Formula; Space group; Theory; Result
Hf2NiS4; C2/m, no. 12; DFT-r2SCAN; energy of formation -1.54 eV per atom
CuBTe2; Pna21, no. 33; HSE06+D3; energy of formation 0.07 eV per atom
La2TeO6; P21; DFT-r2SCAN; "depth of the self-trapped electron's level 2.63 eV; electron self-trapping energy 1.04 eV; self-trapping energy of an electron on a metal or metalloid 1.04 eV"
Cu2PbO4; P4/mnc, no. 128; r2SCAN+U; net moment 0.00 μB per atom